Simulation summary

1. vacuum-separated Hf0.5Zr0.5O2 (100) slab containing 6 cation planes and constructed from the non-centrosymmetric orthorhombic structure (space group Pca2_1), polar axis c, Hf and Zr in alternate planes, 1×2 cell, bare, doped with 1 Sr for Hf and 1 O vacancy per 51 Å² cell, dopants in the second cation layer at the face with the lower vacuum level before doping: r2SCAN on r2SCAN+rVV10 geometries (remark: not checked against measurements; includes a lasting rearrangement of the host) solution energy E_sol referenced to NaCl-type SrO and monoclinic HfO2 0.616 eV per Sr, change in vacuum level difference upon doping (initially higher-E_vac face minus initially lower-E_vac face) 0.33 eV